compound, symmetry, method, effective mass mn* for electrons 19° away from [1−1−1] [m0], effective mass mn* for electrons 19° away from [110] [m0], effective mass mn* for electrons 24° away from [101] [m0]
triclinic C24H20FeN10O2, P-1, r²SCAN+rVV10, 5.6, 17, 27